- ordered Sn₀.₁₂₅Si₀.₈₇₅C (space group P3m1): PW91 calculated band gap Eg 0.91 eV
- ordered Ti₀.₈Zr₀.₂N (space group Immm): PBE mean atomic volume 10.1 Å^3/atom
- NbWV2Si4 (space group Pmm2), on the lattice of NbZrV2Si4: r2SCAN near-Fermi-level density of states (DOS, window half-width ≈ 0.2 eV) 0.657 states/eV per atom
- ordered CdSe₀.₅Te₀.₅ (space group R3̄m), +3% shear strain between [1-100] and [0001]: PW91 near-Fermi-level density of states (DOS, window half-width ≈ 0.2 eV) 0.303 states/eV per atom, average Fermi velocity 4.292 10⁵ m/s